Computed values

| Compound | Symmetry | Functional | Remark | net magnetic moment μ [μ_B/atom] |
|---|---|---|---|---|
| CdCN2 | R-3m | r²SCAN+rVV10 | - | 0.00 |
| IrZn | Pm-3m | r²SCAN | - | 0.00 |
| tetradymite-type Sb2Te2Se | - | optB86b-vdW | - | 0.00 |
| LaSiH | Cmcm | r²SCAN | - | 0.00 |
| B8S15 | Cm | r²SCAN | - | 0.00 |
| Li4(BH4)Cl3 | P31c | PBEsol | - | 0.00 |
| β-Na2S2 | - | r²SCAN | - | 0.00 |
| AuAlTe2 | I-42d | r²SCAN | - | 0.00 |
| La3N2 | Immm | r²SCAN | the magnetic order is undecided | 0.07 |
| LiTc2Rh3 | Amm2 | r²SCAN | - | 0.00 |
| B20 CoSi | P2_13 | r²SCAN | - | 0.00 |
| Na2TaVO6 | R3 | r²SCAN | - | 0.00 |
| Sc2IrPd | Fm-3m | PBEsol | - | 0.00 |
| Li3NiNCl | P-6m2 | r²SCAN | - | 0.02 |
| ZrPtGa | P-62m | r²SCAN | - | 0.00 |
| PtS-type PtO | - | HSE06 | - | 0.00 |
| Li7PbSi2 | Cmmm | r²SCAN | - | 0.00 |
| YCuGe | P6_3/mmc | r²SCAN | - | 0.00 |
| ThBiAs | P4/nmm | r²SCAN+rVV10 | - | 0.00 |
| Li2BrCl | R-3m | r²SCAN+D4 | - | 0.00 |
| NaPr2Br6 | P-3 | r²SCAN+rVV10 | 4f moments left out | 0.04 |
| Gd(CN2)F | Cmcm | r²SCAN | - | 0.00 |
| CsICl4 | I4/mcm | rev-vdW-DF2 | - | 0.00 |
| BaHgS2 | R-3m | r²SCAN+rVV10 | - | 0.00 |